Computed values

ωB97M-V/SMD//B3LYP-D4 run on the aqueous cleavage of the Si-P bond of Si(OH)3-PH2 (a cluster model of phosphorus-doped silicon) by water, 3 further explicit waters, in pure water, associative path (remark: this method missed its lab check) finished: in vacuo electronic energy contribution to the free energy of activation at 25 °C = 35.5 kJ/mol, implicit solvation contribution to the free energy barrier at 25 °C = -8.0 kJ/mol, zero-point component ΔE_ZPE of the Gibbs activation energy at 25 °C = 10.9 kJ/mol, ΔH_therm contribution to ΔG‡(25 °C) = -5.0 kJ/mol, -TΔS term in the Gibbs free energy barrier at 25 °C = 53.5 kJ/mol
harmonic transition-state theory on RPBE//rev-vdW-DF2 run on reaction Rh(C2H4)2(Cp)* → Rh(cyclo[CCHCHCHCH])(C2H4)2* + H* on Rh(211) precovered with 7.9 NH per nm², slab cell with a surface area of 1.78 nm² (remark: may be too fast, as any rise to the separated fragments isn't counted) finished: log10 of the reactive uptake coefficient at 300 °C, excluding site blocking by the layer = -20.6
rev-vdW-DF2 on r2SCAN+rVV10 geometries run on B-doped silica glass with B/Si = 4/15 (simulated as Si30B8O72), reaction Si-O + HCl → Si-Cl + H-O of one molecule with one Si-O bond, local geometry of one site picked for a low-energy final state: 1.63 Å bond from the attacked Si (4 O ligands) to the leaving O (bound to 1 B and 1 Si, 137° apart) (remark: the same calculation in r2SCAN+rVV10 missed its lab check on reaction energies; the glass is a bond-switching model) finished: overall reaction energy from the free gas molecule and guest-free glass to the product (negative if downhill) = -0.20 eV
binary-encounter-Bethe (BEB) theory on G0W0 levels//ωB97X-D3(BJ) run on gaseous MoCl3(OiPr), name: trichloro(isopropoxo)molybdenum (remark: not checked against measurements) finished: kiz (Maxwellian, Te = 2 eV) = 5.6e-16 m³/s, kiz (Maxwellian, Te = 3 eV) = 4.8e-15 m³/s, kiz (Maxwellian, Te = 5 eV) = 3.3e-14 m³/s, kiz (Maxwellian, Te = 10 eV) = 1.7e-13 m³/s
DFT-HSE06 run on cubic diamond (C), pair made of substitutional B and substitutional B (B_C–B_C), charge -1, spin 1/2, about D3d symmetry, nucleus: C with 4 C at 1.53 to 1.55 Å, 2.44 Å from the atom with the most spin, mean of 6 alike finished: ¹³C isotropic hyperfine parameter a_iso = 18.8 MHz, anisotropic ¹³C HFC A_aniso (A∥ = A_iso + 2A_aniso) = 3.86 MHz, N↑ − N↓ in the atom's Voronoi cell = 0.028 electrons, Ns↑ − Ns↓ in the atom's PAW sphere = 0.003 electrons, net p-electron spin within the atom's projector augmented-wave sphere = 0.019 electrons
r2SCAN+rVV10 run on (101) surface of α-cristobalite SiO2 with 4.9 Q³ silanols per nm², reaction O-AlCl2* + H2 → O-AlHCl* + HCl (co-reactant's ligand exchange; following O-H* + AlCl3 → O-AlCl2* + HCl; the grafted Al is bonded to one O and one OH of the surface), A_cell = 1.63 nm² (remark: charges from the smooth valence density) finished: Bader charge QB (reacting Al, TS) = 2.45 e, Bader charge QB (reacting Cl, TS) = -0.65 e
r2SCAN-D4/SMD//B3LYP-D4 with no outer waters run on the aqueous half-reaction [WO3F(OH)]²⁻ + H2O + H⁺ + e⁻ ⇌ [WOF(OH)4]²⁻ (remark: the same calculation in ωB97M-V/SMD missed its lab check; the method's mean absolute error on like measurements is 0.26 V) finished: E° vs SHE = -1.03 V
CCSD(T)//ωB97X-D3(BJ) run on the gas-phase dissociative ionization e⁻ + NbCl5(NH3) → NbCl5⁺ + NH3 + 2 e⁻ (remark: not checked against measurements) finished: 0 K thermochemical limit for the reaction = 11.33 eV
PBEsol ΔSCF on r2SCAN+rVV10 geometries run on Ru(0001)-p(2×2)-O (θ = 1/4, hcp sites), P atom (bonded to 3 Cl, and to Ru of the surface) of intact adsorbed PCl3, θ = 0.99 nm⁻² (remark: its lab check passed, but had no case like this; at best metastable, as a reacted form is lower) finished: EB(P 2p3/2) (EF = 0, calibrated to one experimental line) = 132.01 eV
DD-PBE0 on HSE06 geometries run on wurtzite GaN (space group P6_3mc), pair made of a N interstitial and a Mn-for-Ga substitution (N_i–Mn_Ga), charge +1, spin 2, about Cs symmetry, nucleus: Ga with 4 N at 1.93 to 1.96 Å, 3.22 Å from the atom with the most spin, mean of 2 alike (remark: a state with opposed spins is lower; not HSE06's ground state) finished: ⁶⁹Ga quadrupolar coupling constant CQ = -6.41 MHz, N↑ − N↓ in the atom's Voronoi cell = 0.009 electrons
DFT-PBEsol run on ZrO2, tetragonal, S.G. P42/nmc, epitaxially strained to the (011) plane of the polar phase at 0% biaxial strain, in its own lowest-energy orientation (remark: the same calculation in r2SCAN+rVV10 missed its lab check) finished: energy relative to the polar o-phase (Pca2_1) film = 32.7 meV per formula unit
DFT-r2SCAN run on amorphous indium gallium zinc oxide with an atomic ratio of In:Ga:Zn = 1:4:1, Ga atom (bonded to 5 O; 2.89 Å from the defect) at an O vacancy holding one H (charge -1; as H on metal; the missing O was bonded to 2 Ga; nearest metals Ga at 1.9 Å, Ga at 2.3 Å, Zn at 2.6 Å, Ga at 2.9 Å and Zn at 3.0 Å) (remark: such values missed their lab check; a learned potential made the glass; metals trap two of the electrons, and in HSE06 such forms are almost never as stable as charge +1) finished: C_Q(⁷¹Ga) = 10.2 MHz, EFG asymmetry parameter η = 0.73
HSE06 on r2SCAN geometries run on amorphous indium gallium zinc oxide with an atomic ratio of In:Ga:Zn = 5:1:6, Zn atom (bonded to 4 O; 2.74 Å from the defect) at interstitial H (charge -1; as H on metal; nearest metals In at 1.9 Å, In at 2.1 Å, Zn at 2.7 Å, Zn at 2.9 Å and In at 3.1 Å) (remark: such values missed their lab check; a learned potential made the glass; usually not the lowest form at this charge) finished: zinc-67 quadrupolar coupling C_Q = 16.5 MHz
DD-PBE0 on HSE06 geometries run on ordered Hf0.5Zr0.5O2 (space group Pc), pair made of a Ta-for-Hf substitution and a La-for-Zr substitution (Ta_Hf–La_Zr), polar orthorhombic phase, Hf and Zr in alternate (001) planes, charge +1, spin 1/2, about C1 symmetry, nucleus: O with 1 O at 2.07 Å, 2 Hf at 2.20 to 2.33 Å and 2 Zr at 2.22 to 2.27 Å, 2.07 Å from the atom with the most spin (remark: a lower, rearranged state exists) finished: isotropic hyperfine parameter a for ¹⁷O = -67.6 MHz, anisotropic part b of the ¹⁷O hyperfine interaction (A∥ = a_iso + 2b) = -65.2 MHz, ¹⁷O CQ = -6.35 MHz, N↑ − N↓ in the atom's Voronoi cell = 0.399 electrons
DFT-HSE06 run on a Si vacancy near the interface of amorphous SiO2 on amorphous InGaZnO4, 1.8 Å into the amorphous SiO2 from interface 1 (remark: one site in one model; includes a wider rearrangement of the stack; this method missed its lab check) finished: trap energy ET − EV for the +2/+1 transition, with respect to the a-InGaZnO4 valence band = 1.09 eV, trap energy ET − EV for the +1/0 transition, with respect to the a-InGaZnO4 valence band = 1.64 eV
rev-vdW-DF2 run on hydroxylated α-Al2O3(1-102), with 4.1 terminal OH and 4.1 bridging OH per nm², ordered monolayer of the silanetriol C6H8O3Si (O-H* + R-Si(OH)3 → O-Si(OH)2R* + H2O, R = phenyl), 4.11 molecules per nm², 2 per cell (remark: not checked against measurements; the silanes aren't cross-linked; protons moved, so the layer isn't quite the equation's product) finished: energy of reaction per attached molecule starting from the unfunctionalised substrate and the gas (negative if downhill) = -2.27 eV, area-normalized reaction energy with respect to the uncoated substrate and the vapor (negative values favorable) = -9.3 eV/nm²
PBE0-D3(BJ)//ωB97X-D3(BJ) run on gas-phase dissociative ionization e⁻ + Ru(vtms)(CO)4 → Ru(CO)4⁺ + SiMe3(vinyl) + 2 e⁻, vtms: vinyltrimethylsilane (remark: not checked against measurements) finished: 0 K thermochemical limit for the reaction = 8.76 eV
ωB97M-V/SMD//B3LYP-D4 run on aqueous cleavage of the Si-O bond of Si(OSiH3)2(O⁻)-OSiH3 (a cluster model of SiO2 in an alkali) by water (helped by H3PO4), with 3 extra explicit water molecules and 1 M etchant, via an associative route (remark: this method missed its lab check) finished: product-complex free energy at 25 °C, referenced to the free reactants = -34.8 kJ/mol
LAK on r2SCAN geometries run on F-43m InSb host with selenium incorporated at 1.56% of the antimony lattice positions (2.3×10²⁰ cm⁻³), periodic impurity array (q = 0), undoped r2SCAN+rVV10 latt. params., w/o SOC (remark: not checked against measurements) finished: energy shift on doping of the lowest component of the split conduction band minimum = -0.107 eV, unfolded spectral weight of the lowest component of the split conduction band minimum = 90 %, doping-induced shift of the second-lowest level of the split conduction band edge = 0.429 eV, spectral weight of the second-lowest level formed by splitting of the conduction band edge Ec = 8 %
RPBE on r2SCAN geometries run on orthorhombic TiSi2 (space group Cmcm), Mn diffusing by the vacancy mechanism, on the Ti site, paired with a V_Ti, axes a < c < b (remark: not checked against measurements; an upper bound; activation energies built on it missed their lab check) finished: migration energy along [100] = 4.18 eV, upper bound on Em for in-plane migration in (010) = 4.60 eV, upper-bound activation energy for migration in three dimensions = 6.13 eV, energy of the highest solute–vacancy exchange transition state above the lowest-energy solute–vacancy pair = 3.01 eV
DFT (LDA) run on tin-doped ZrO2 in the polar Pca2_1 phase, Sn on 6.25% of cation sites, (111) film, +2% biaxial strain, one Zr30Sn2O64 SQS (remark: not checked against measurements) finished: one third of the trace of the static dielectric tensor at fixed strain = 26.8, static relative permittivity εr along the film normal at constant strain = 25.4, direction-averaged optical permittivity = 5.46, static dielectric constant along the long a axis at fixed strain = 21.5, static relative permittivity εr along the b axis at constant strain = 28.8, εc at fixed strain (static, polar axis) = 30.2
r2SCAN on HSE06 geometries run on cubic MgO (space group Fm-3m), pair made of a Na-for-Mg substitution and a B-for-Mg substitution (Na_Mg–B_Mg), charge -1, spin 1/2, about Cs symmetry, nucleus: O with 6 Mg at 2.05 to 2.12 Å, 4.2 Å from the atom with the most spin, mean of 2 alike (remark: in a test radical the isotropic part was over 25% off the all-electron value) finished: isotropic hyperfine parameter a for ¹⁷O = -8.39 MHz, anisotropic part b of the ¹⁷O hyperfine interaction (A∥ = a_iso + 2b) = -0.38 MHz
DD-PBE0 on HSE06 geometries run on cubic Y2O3 (space group Ia-3), Ti on Y's site, charge +2, spin 1/2, on the Y site with 6 O at a mean 2.28 Å, about C1 symmetry, nucleus: O with 4 Y at 2.21 to 2.38 Å, 2.75 Å from the atom with the most spin (remark: the sign means little, as η is near 1) finished: ¹⁷O CQ = -1.13 MHz
RPBE//r2SCAN+rVV10 run on H-terminated Ge(001)-(2×1), reaction AsH3(g) + H* → AsH2* + H2(g) (exchange with a surface group; the two bonds swap partners) at a surface Sn atom next to Ge, in-plane supercell area 2.56 nm² (remark: not checked against measurements) finished: Ea from the adsorbed state = 1.27 eV, transition state energy with respect to the isolated reactants = 1.45 eV, reverse reaction barrier relative to the adsorbed product state = 1.82 eV, overall kinetic barrier for reaction and desorption (largest cumulative climb between any state and a later one) = 1.45 eV